Q: What does HSE06 on r2SCAN geometries give for a Zn atom (bonded to 4 O; 3.96 Å from the defect) at an O vacancy (charge 0; the missing O was bonded to 1 In, 1 Ga and 1 Zn; nearest metals Ga at 1.7 Å, Zn at 1.8 Å, In at 2.4 Å, Zn at 3.2 Å and In at 3.4 Å) in non-crystalline InGaZnO4 (remark: such values missed their lab check; a learned potential made the glass)?
A: The quadrupole coupling C_Q of ⁶⁷Zn is -23.4 MHz.

Q: What does r2SCAN ΔSCF on r2SCAN+rVV10 geometries give for a C atom (bonded to 3 H and Si; one of 3 alike) of intact adsorbed SiMe3(NEt2) on SiO2 (amorphous, dried, strained and exposed Si, free OH: 1.4/nm²) (0.69 nm⁻² coverage) (remark: its lab check passed, but had no case like this; one small patch, and a learned potential made the glass; the surface is metastable, as it has a lower form)?
A: The core-level C 1s binding energy (from the vacuum level of the adsorbate-free surface, calibrated to one measured line) is 290.57 eV.